First-principles data

Si substituting for Ti at the coincidence interface of C54 TiSi2(001) with two sheets of graphene, most stable site, one antisite atom per 0.59 nm², matched at 1:4 surface cells, rotated by 0.1°, graphene strained by -2.8% and -3.4%, with a the shortest axis and c the longest by r2SCAN+rVV10 (remark: an idealized interface, with no sites tried inside the graphene) => shortest Si-Si distance from the antisite atom 2.42 Å, shortest Si-Ti distance from the antisite atom 2.57 Å, Bader charge of the Si antisite atom -0.44 e, Voronoi volume of the Si antisite atom 17.2 Å³
Si substituting for Co at the coincidence interface of Si-terminated CoSi2(111) with two sheets of graphene, most stable site, one antisite atom per 1.10 nm², matched at 3:7 surface cells, rotated by 10.9°, graphene strained by 0.1% and 0.1% by r2SCAN+rVV10 (remark: an idealized interface, with no sites tried inside the graphene) => shortest Si-Si distance from the antisite atom 2.39 Å, Bader charge of the Si antisite atom -0.44 e, Voronoi volume of the Si antisite atom 16.3 Å³
Si in place of Mo at the MoSi2(110) (tetragonal) / TaN(0001) (WC-type, Ta-terminated) coincidence interface, lowest-energy position, area per antisite 0.71 nm², commensurate at 4:9 surface cells, twist angle of 0.1°, in-plane strains of 2.8% and 2.5% in TaN by r²SCAN (remark: an idealized interface, with no sites tried inside the TaN) => shortest Si-Si distance from the antisite atom 2.36 Å, shortest Si-Ta distance from the antisite atom 2.68 Å, shortest Si-Mo distance from the antisite atom 2.84 Å, Bader charge of the Si antisite atom -0.50 e, Voronoi volume of the Si antisite atom 14.5 Å³
Si substituting for Mo at the coincidence interface of tetragonal MoSi2(110) with TiN(001), lowest-energy position, area per antisite 1.06 nm², commensurate at 6:12 surface cells, twist angle of 1.7°, in-plane strains of 2.7% and -3.8% in TiN by r²SCAN (remark: an idealized interface, with no sites tried inside the TiN) => shortest Si-Si distance from the antisite atom 2.46 Å, shortest Si-Mo distance from the antisite atom 2.75 Å, shortest Si-Ti distance from the antisite atom 2.84 Å, shortest Si-N distance from the antisite atom 3.19 Å, Bader charge of the Si antisite atom -0.30 e, Voronoi volume of the Si antisite atom 15.6 Å³